DFT (PBEsol) run on ScGaN2 (P3m1) finished: average electron effective mass = 0.26 mₑ
DFT (PBEsol) run on silicon dioxide (Pna21), under +2.25% shear between [100] and [010] finished: hole eff. mass (directional harmonic avg.) = 2.774 mₑ, energy relative to the unstrained structure = 0.756 meV/atom, τ_shear = 0.830 GPa
PBE+D3(BJ) run on BiSb3Te6 (R3m), biaxially strained by +4.5% in the (010) plane, cell otherwise fixed finished: mean nearest-neighbour (NN) spacing = 3.074 Å, shortest Bi nearest-neighbour distance = 3.079 Å, largest Bi–ligand distance in the first coordination shell = 3.295 Å
rVV10 run on GaP (P63/mmc) finished: theoretical density = 3.290 g cm⁻³, mean nearest-neighbour (NN) spacing = 2.271 Å, cell parameter a = 3.934 Å, lattice constant c = 7.586 Å, mean P-site bond distance (CN = 3) = 2.271 Å [measured: GaP (cubic -43m, F-43m): density 4130 kg/m³]